{"formula": "copper dialuminide", "sg": "I4/mcm, No. 140", "case": "free-standing (100) nanofilm (thickness 0.8 nm), 8-layer slab, Al-terminated on both sides, outermost Al–Al interlayer spacing 1.09 Å before relaxation, ordered N adlayer on the top surface at 3.5 atoms/nm², transport along [001] at 300 K", "xc": "r2SCAN", "remark": "not checked against measurements; partly reconstructed from the ideal cut", "ballistic conductance per width (Fermi level shifted by -0.2 eV) [G₀/nm]": 4.75, "ballistic conductance per width (Fermi level shifted by -0.1 eV) [G₀/nm]": 5.70, "ballistic conductance per width (Fermi level shifted by +0.1 eV) [G₀/nm]": 4.94, "ballistic conductance per width (Fermi level shifted by +0.2 eV) [G₀/nm]": 4.57}
{"formula": "tungsten carbide", "sg": "P-6m2, No. 187", "case": "free-standing (0001) nanofilm (thickness 1.28 nm), 9 atomic layers thick, W-terminated top and bottom, top side covered with 6.8 ordered H adatoms per nm², current in the [1-100] direction at 300 K", "xc": "r2SCAN", "remark": "not checked against measurements", "ballistic conductance per width (Fermi level shifted by -0.2 eV) [G₀/nm]": 6.33, "ballistic conductance per width (Fermi level shifted by -0.1 eV) [G₀/nm]": 6.30, "ballistic conductance per width (Fermi level shifted by +0.1 eV) [G₀/nm]": 6.52, "ballistic conductance per width (Fermi level shifted by +0.2 eV) [G₀/nm]": 6.46}
{"formula": "Ru2Al3", "sg": "I4/mmm, No. 139", "case": "free-standing (110) nanofilm (thickness 0.87 nm), 4-layer slab at 300 K, current in the [1-1-1] direction", "xc": "r2SCAN", "remark": "not checked against measurements", "ballistic conductance per width (Fermi level shifted by -0.2 eV) [G₀/nm]": 4.94, "ballistic conductance per width (Fermi level shifted by -0.1 eV) [G₀/nm]": 4.82, "ballistic conductance per width (Fermi level shifted by +0.1 eV) [G₀/nm]": 4.81, "ballistic conductance per width (Fermi level shifted by +0.2 eV) [G₀/nm]": 4.72}
{"formula": "tantalum carbide", "sg": "Fm-3m, No. 225", "case": "free-standing (100) nanofilm (thickness 1.12 nm), 5-layer slab at 300 K, current in the [011] direction", "xc": "PBEsol on rescaled r²SCAN geometries", "remark": "not checked against measurements", "ballistic conductance per width (Fermi level shifted by -0.2 eV) [G₀/nm]": 14.0, "ballistic conductance per width (Fermi level shifted by -0.1 eV) [G₀/nm]": 14.6, "ballistic conductance per width (Fermi level shifted by +0.1 eV) [G₀/nm]": 15.1, "ballistic conductance per width (Fermi level shifted by +0.2 eV) [G₀/nm]": 15.3}
{"formula": "osmium monosilicide", "sg": "Pm-3m, No. 221", "case": "free-standing (100) nanofilm (thickness 0.73 nm), 5 atomic planes, both outermost planes Si, [010] transport at 300 K", "xc": "r2SCAN", "remark": "not checked against measurements; a lower magnetic state may have been missed; magnetic here, unlike the bulk, perhaps spuriously; functionals differ widely on its moments; another spin state competes", "ballistic conductance per width (Fermi level shifted by -0.2 eV) [G₀/nm]": 5.17, "ballistic conductance per width (Fermi level shifted by -0.1 eV) [G₀/nm]": 4.81, "ballistic conductance per width (Fermi level shifted by +0.1 eV) [G₀/nm]": 5.42, "ballistic conductance per width (Fermi level shifted by +0.2 eV) [G₀/nm]": 6.62}
{"formula": "Os2Al3", "sg": "I4/mmm", "case": "free-standing 0.67 nm thick (101) film, 11 atomic layers, both faces Al-terminated and cut 0.59 Å above the next Al layer, 300 K, current along [1-1-1]", "xc": "RPBE on rescaled r²SCAN geometries", "remark": "not checked against measurements", "ballistic conductance per width [G₀/nm]": 3.80, "ballistic conductance per cross-sectional area [×10¹⁵ S/m²]": 0.436, "ratio to the bulk's ballistic conductance per area": 1.46, "ratio to the bulk's conductivity (at the same constant relaxation time)": 1.37}
{"formula": "Pt", "sg": "Fm-3m", "case": "free-standing 0.68 nm thick (111) film, 3 atomic layers, with 7.5 N atoms/nm² adsorbed in an ordered layer on the top face, 300 K, current along [1-21]", "xc": "PBEsol", "remark": "not checked against measurements; the adsorbed layer is unstable against desorbing as molecules", "ballistic conductance per width [G₀/nm]": 9.11, "ballistic conductance per cross-sectional area [×10¹⁵ S/m²]": 1.04, "ratio to the bulk's ballistic conductance per area": 0.481, "ratio to the bulk's conductivity (at the same constant relaxation time)": 0.322, "ratio to the clean film's ballistic conductance (along the same crystal direction)": 0.576}
{"formula": "iridium monosilicide", "sg": "Pnma, No. 62", "case": "free-standing (001) nanofilm (thickness 3.14 nm), [010] transport at 300 K, 40 atomic layers, two Si-terminated surfaces with an as-cut outer Si–Ir interlayer distance of 0.89 Å", "xc": "PBEsol on rescaled r²SCAN geometries", "remark": "not checked against measurements", "ballistic conductance per width (Fermi level shifted by -0.2 eV) [G₀/nm]": 22.4, "ballistic conductance per width (Fermi level shifted by -0.1 eV) [G₀/nm]": 25.9, "ballistic conductance per width (Fermi level shifted by +0.1 eV) [G₀/nm]": 26.2, "ballistic conductance per width (Fermi level shifted by +0.2 eV) [G₀/nm]": 25.1}